DFT results

With r2SCAN, we obtain for Ni8Ir in I4/mmm an average Bader volume of Ni of 10.5 Å3 and an average Bader volume of Ir of 15.7 Å3. With r2SCAN+U, we obtain for BaCuF4 in I4/mcm an average Bader volume of Ba of 23.5 Å3, an average Bader volume of Cu of 11.7 Å3 and an average Bader volume of F of 15.4 Å3.